r2SCAN+SOC gives the Ir7Rh3(010) surface (space group C2/m) (7.6 Å slab) (remark: doubtful: it includes the strain energy of another functional's geometry) a surface energy of 3.04 J/m2.
PET-OMAD-S (machine-learned potential) predicts that In replacing Ga in Sc3GaO (space group P63/mmc) (substitution level 1/6) has a substitution energy of 0.14 eV.
SevenNet-l3i5 (machine-learned potential) gives Ba2AuO2Br (space group R-3m) a bulk modulus of 39 GPa.
vdW-DF3-opt2 predicts that the (100) surface of RbBaBr3 (space group Pmmn) (4.9 Å film) has an electron affinity of 2.79 eV.
AM05 gives Al replacing Pb in CaPb4S5 (space group I4/m) (substitution level 1/12) (remark: doubtful: it includes the strain energy of another functional's geometry) a substitution energy of 0.33 eV.
HSE gives a neutral Al-on-As antisite defect in InAlPAs (space group P-4m2) (calculated in a cell of 32 atoms) (remark: doubtful) a calculated widest gap near the Fermi level of 0.555 eV.
HSE gives the (110) surface of TaPt8 (space group I4/mmm) (11.8 Å film) a density of states within about 0.2 eV of the Fermi level of 0.720 states/eV per atom.
r²SCAN gives Ag replacing Si (site 2 of 3) in SiO2 (space group C2/m) (substitution level 1/12) a calculated widest gap near the Fermi level of 4.039 eV and a calculated gap between filled and empty levels of 0.260 eV. Experiment gives undoped SiO2 (amorphous, fused silica) a band gap of 9.0 eV (298 K).